First-principles data

crystal; space group; case; functional; remark; result
CaZnBiF; P4/nmm; (100) surface, 8.4 Å film; HSE06@PBE; -; theoretical smallest direct gap 0.551 eV
Mn1 Zn3(0001) slab; P63/mmc; film 4.3 angstroms in thickness; DFT-PBE; -; "mean distance to the nearest neighbour 2.605 Å; distance between the film's outermost nuclei 2.583 Å; shortest distance between two atoms 2.605 Å"
Ge2 Ir1 Pt1(010) slab; Pmc21; film 12.5 angstroms in thickness; PET-MAD-S 1.6 (machine-learned potential); -; surface energy 1.80 J/m²
Au1 Ga1 O2; P63/mmc; neutral Au monovacancy, supercell size: 32 atoms; DFT-PBE; doubtful; density of states within about 0.4 eV of the Fermi level 0.143 states/eV per atom